DFT results

CuGa2AsS2 (I-4m2, No. 119) | ensemble Monte Carlo (on r²SCAN's valleys corrected by HSE06) | electron ⟨v⟩ over the first 50 nm travelled at F = 100 kV/cm and T = 600 K: 2.19 10⁷ cm/s | v_drift (electrons, F = 100 kV/cm, T = 600 K): 0.59 10⁷ cm/s
In3AlP4 (P-43m), bands: hse06, direction: fastest, kelvin: 600, field: 100, length: 50, height: 0.72 | ensemble Monte Carlo (on r²SCAN's valleys corrected by HSE06, with an input set by hand) (remark: with an input chosen by hand) | electron ⟨v⟩ over the first 50 nm travelled at F = 100 kV/cm and T = 600 K: 2.31 10⁷ cm/s | electron drift mobility in the field direction from Monte Carlo simulation at 600 K: 690 cm² V⁻¹ s⁻¹